| Crystal | Symmetry | Theory | Remark | Highest Γ-point phonon frequency [cm^-1] |
|---|---|---|---|---|
| MgHg$_5$S$_6$ | R32 | PBEsol | doubtful: it relaxed to a cell whose proportions differ from the given one's by over 8%; without LO-TO splitting | 341 |